Computed values

With HSE06 + spin-orbit coupling, we obtain for electrons in Sr₂InTaO₆ (strontium indium tantalum oxide) (I4/m) a Seebeck coefficient α for a doping density of 1e+18/cm³ at 300 K of -500 μV/K, a Seebeck coefficient α for a doping density of 1e+19/cm³ at 300 K of -304 μV/K, a Seebeck coefficient α for a doping density of 1e+20/cm³ at 300 K of -129 μV/K and a Seebeck coefficient α for a doping density of 1e+21/cm³ at 300 K of -45 μV/K. With HSE06 + spin-orbit coupling, we obtain for holes in V2MoO8 (C2/m) a Seebeck coefficient α for a doping density of 1e+18/cm³ at 300 K of 700 μV/K, a Seebeck coefficient α for a doping density of 1e+19/cm³ at 300 K of 502 μV/K, a Seebeck coefficient α for a doping density of 1e+20/cm³ at 300 K of 306 μV/K and a Seebeck coefficient α for a doping density of 1e+21/cm³ at 300 K of 130 μV/K. Calculations on holes in BaSb (barium antimonide) (P6̄2m) with HSE06 + spin-orbit coupling yield a Seebeck coefficient α for a doping density of 1e+21/cm³ at 300 K of 20 μV/K. With HSE06 + spin-orbit coupling, we obtain for electrons in Ba₂LaSnS₅ (barium lanthanum tin sulfide) (Cmc2₁) a Seebeck coefficient α for a doping density of 1e+18/cm³ at 300 K of 2 μV/K and a Seebeck coefficient α for a doping density of 1e+19/cm³ at 300 K of 2 μV/K. With HSE06 + spin-orbit coupling, we obtain for holes in Ba2TeSe3 (Immm) a Seebeck coefficient α for a doping density of 1e+18/cm³ at 300 K of 0 μV/K, a Seebeck coefficient α for a doping density of 1e+19/cm³ at 300 K of 0 μV/K, a Seebeck coefficient α for a doping density of 1e+20/cm³ at 300 K of -1 μV/K and a Seebeck coefficient α for a doping density of 1e+21/cm³ at 300 K of -18 μV/K. Calculations on holes in Zn₄B₆O₁₂S (I4̄3m) with HSE06 + spin-orbit coupling yield a Seebeck coefficient α for a doping density of 1e+18/cm³ at 300 K of 761 μV/K, a Seebeck coefficient α for a doping density of 1e+19/cm³ at 300 K of 563 μV/K, a Seebeck coefficient α for a doping density of 1e+20/cm³ at 300 K of 367 μV/K and a Seebeck coefficient α for a doping density of 1e+21/cm³ at 300 K of 188 μV/K. Calculations on holes in Rb₂LiAlBi₂ intermetallic (Ibam) with HSE06 + spin-orbit coupling yield a Seebeck coefficient α for a doping density of 1e+21/cm³ at 300 K of 29 μV/K. With HSE06 + spin-orbit coupling, we obtain for holes in ZnS (P63mc) a Seebeck coefficient α for a doping density of 1e+18/cm³ at 300 K of 543 μV/K, a Seebeck coefficient α for a doping density of 1e+19/cm³ at 300 K of 348 μV/K, a Seebeck coefficient α for a doping density of 1e+20/cm³ at 300 K of 178 μV/K and a Seebeck coefficient α for a doping density of 1e+21/cm³ at 300 K of 63 μV/K. With HSE06 + spin-orbit coupling, we obtain for electrons in Ba₃SrSi₂O₈ (P3̄m1) a Seebeck coefficient α for a doping density of 1e+18/cm³ at 300 K of -381 μV/K, a Seebeck coefficient α for a doping density of 1e+19/cm³ at 300 K of -192 μV/K, a Seebeck coefficient α for a doping density of 1e+20/cm³ at 300 K of -96 μV/K and a Seebeck coefficient α for a doping density of 1e+21/cm³ at 300 K of -65 μV/K. Calculations on holes in C₁₂H₁₀Br₄Hg₂N₄ (P1̄) with HSE06 + spin-orbit coupling yield a Seebeck coefficient α for a doping density of 1e+18/cm³ at 300 K of 678 μV/K, a Seebeck coefficient α for a doping density of 1e+19/cm³ at 300 K of 480 μV/K, a Seebeck coefficient α for a doping density of 1e+20/cm³ at 300 K of 285 μV/K and a Seebeck coefficient α for a doping density of 1e+21/cm³ at 300 K of 108 μV/K. With HSE06 + spin-orbit coupling, we obtain for holes in KAuSe2 (P4/mbm) a Seebeck coefficient α for a doping density of 1e+18/cm³ at 300 K of 586 μV/K, a Seebeck coefficient α for a doping density of 1e+19/cm³ at 300 K of 388 μV/K, a Seebeck coefficient α for a doping density of 1e+20/cm³ at 300 K of 197 μV/K and a Seebeck coefficient α for a doping density of 1e+21/cm³ at 300 K of 74 μV/K. With r²SCAN + spin-orbit coupling, we obtain for electrons in C6H6CaCl2N2O (Pc) a Seebeck coefficient α for a doping density of 1e+21/cm³ at 300 K of -64 μV/K. Calculations on electrons in γ-indium sesquiselenide with r²SCAN + spin-orbit coupling yield a Seebeck coefficient α for a doping density of 1e+20/cm³ at 300 K of -25 μV/K. With HSE06 + spin-orbit coupling, we obtain for electrons in YZnGe (yttrium zinc germanide) (P6₃/mmc) a Seebeck coefficient α for a doping density of 1e+18/cm³ at 300 K of -8 μV/K, a Seebeck coefficient α for a doping density of 1e+19/cm³ at 300 K of -8 μV/K, a Seebeck coefficient α for a doping density of 1e+20/cm³ at 300 K of -8 μV/K and a Seebeck coefficient α for a doping density of 1e+21/cm³ at 300 K of -6 μV/K. Calculations on holes in SrAs₂O₆ (P3̄1m) with HSE06 + spin-orbit coupling (remark: The holes are so heavy that they may hop rather than move in bands, which the calculation assumes) yield a Seebeck coefficient α for a doping density of 1e+18/cm³ at 300 K of 828 μV/K, a Seebeck coefficient α for a doping density of 1e+19/cm³ at 300 K of 630 μV/K, a Seebeck coefficient α for a doping density of 1e+20/cm³ at 300 K of 432 μV/K and a Seebeck coefficient α for a doping density of 1e+21/cm³ at 300 K of 238 μV/K. Calculations on holes in mercurous tellurite (Hg₂TeO₃) (Pma2) with r²SCAN + spin-orbit coupling yield a Seebeck coefficient α for a doping density of 1e+21/cm³ at 300 K of 28 μV/K.